Calculated properties

mBJ predicts that Cu₃NbSe₃Te (space group R3m) has a calculated largest eigenvalue gap in the neighborhood of the Fermi level of 1.327 eV and a calculated E_gap (HOMO-LUMO) of 1.327 eV.